Computed values

When ordered Al₀.₅Ga₁.₅O₃ in Pc, monoclinic is calculated with r2SCAN, the ω_max(Γ) of the simulation cell is 756.2 cm^-1 and the ΔH_mix relative to Ga₂O₃ (Pbcn) and Al₂O₃ (Pbcn) is 2.606 meV/atom.

We ran HSE06 on NaAgZnSnS₄ in I-4, tetragonal and found that its ω_max(Γ) of the simulation cell is 348.4 cm^-1 and its ΔH_mix relative to Ag₂ZnSnS₄ (I-42m) and Na₂ZnSnS₄ (I-42m) is -1.907 meV/atom.

When LaCr₂Ge₂C in P4/mmm, tetragonal is calculated with r2SCAN (remark: doubtful: the cells may be in different spin or electronic states, so their differences needn't come from the stated change), the ω_max(Γ) of the simulation cell is 580.1 cm^-1.

We ran r2SCAN on CuHg₂GaTe₂SeS in P1, triclinic and found that its ω_max(Γ) of the simulation cell is 296.3 cm^-1 and its ΔH_mix relative to CuHg₂GaTe₃S (Cm) and CuHg₂GaSe₃S (Cm) is 1.411 meV/atom.

We ran PBEsol on KAuICl in Cm, monoclinic and found that its ω_max(Γ) of the simulation cell is 321.1 cm^-1 and its ΔH_mix relative to KAuCl₂ (R-3m) and KAuI₂ (R-3m) is 6.173 meV/atom.

We ran r2SCAN on ordered In₀.₅Ga₀.₅As₀.₅P₀.₂₅Sb₀.₂₅ in Cmm2, orthorhombic and found that its ω_max(Γ) of the simulation cell is 306.9 cm^-1 and its ΔH_mix relative to In₂Ga₂P₃Sb (Cmm2) and In₂Ga₂As₃Sb (Cmm2) is 2.432 meV/atom.

When ordered Cd₀.₅Hg₀.₅S₀.₅Te₀.₅ in Pm, monoclinic is calculated with r2SCAN, the ω_max(Γ) of the simulation cell is 259.3 cm^-1.

We ran r2SCAN on ordered CsRb₀.₅K₀.₅S in P-4m2, tetragonal and found that its ω_max(Γ) of the simulation cell is 178.7 cm^-1 and its ΔH_mix relative to Rb₃KS₂ (P-4m2) and Cs₃KS₂ (P-4m2) is 11.13 meV/atom.

We ran r2SCAN+D3(BJ)-ATM on CsAt in Pm-3m, cubic and found that its ω_max(Γ) of the simulation cell is 60.89 cm^-1.

When GePSe in P-1, triclinic is calculated with rVV10, the ω_max(Γ) of the simulation cell is 391.6 cm^-1.

We ran HISS on KGaGeSe₃S in P1, triclinic and found that its ω_max(Γ) of the simulation cell is 400.2 cm^-1 and its ΔH_mix relative to KGaGeS₄ (I-4) and KGaGeSe₄ (I-4) is 2.614 meV/atom.

We ran HSE06 on LiAg₂NbSe₃S in Cm, monoclinic and found that its ω_max(Γ) of the simulation cell is 429.5 cm^-1 and its ΔH_mix relative to LiAg₂NbSe₄ (P-42m) and LiAg₂NbS₄ (P-42m) is -1.591 meV/atom.

We ran r2SCAN on Mg2Au4Se5S3 in P1 and found that its ω_max(Γ) of the simulation cell is 352.2 cm^-1 and its ΔH_mix relative to MgAu₂Se₄ (I41/a) and MgAu₂S₄ (I41/a) is 2.016 meV/atom.

We ran HSE06 on K2OsO2Br4 in I4/mmm and found that its ω_max(Γ) of the simulation cell is 1007 cm^-1.

When ordered Mg₀.₂₅Hg₀.₇₅Te in P-43m, cubic is calculated with r2SCAN, the ω_max(Γ) of the simulation cell is 242.1 cm^-1 and the ΔH_mix relative to HgTe (F-43m) and MgTe (F-43m) is 12.12 meV/atom.

We ran PET-OMat-S (machine-learned potential) on Ta₅Zr in P2/m, monoclinic and found that its ω_max(Γ) of the simulation cell is 174.6 cm^-1.